1. H₃PO₄ pathway for Si–O cleavage of the SiO_xN_y model cluster Si(OSiH₃)₂(NH₂)-OSiH₃ in water, 3 further explicit waters, etchant at 1 mol/L, associative path: LC-ωPBE-D3(BJ)/SMD//B3LYP-D4 (remark: this method missed its lab check) ΔG of the adduct intermediate with respect to the separate reactants at 25 °C -24.1 kJ mol⁻¹
2. aqueous cleavage of the Si-O bond of SiF-O at a corner of the cube Si8O12, whose other corners bear H (a cluster model of SiO2) by H3PO4, 3 further explicit waters, etchant at 1 mol/L, associative path: ωB97M-V/C-PCM//B3LYP-D4 (remark: this method missed its lab check) ΔG of the adduct intermediate with respect to the separate reactants at 25 °C 55.6 kJ mol⁻¹, ΔG‡ of TS2 (Si–O scission with 2 H transfers, 25 °C) measured from the separated reactants 79.9 kJ mol⁻¹
3. cleavage by aqueous HCl of the Sn–N bond in a Sn(OH)₃-NHSn(OH)₃ cluster modeling the oxidized surface of tin nitride, 3 further explicit waters, etchant at 1 mol/L, its parts already together, a path on which the metal first binds the new group: r²SCAN-D4/SMD//B3LYP-D4 (remark: this method missed its lab check; includes the metal's uptake of water; the metal may hold too few waters; forms with a further bridge, which can be much lower, were left out) free energy at 25 °C of the intermediate with the bond unbroken and a new non-aqua ligand on the metal centre, relative to the isolated reactants -159.6 kJ mol⁻¹, product-complex free energy at 25 °C, referenced to the free reactants -171.9 kJ mol⁻¹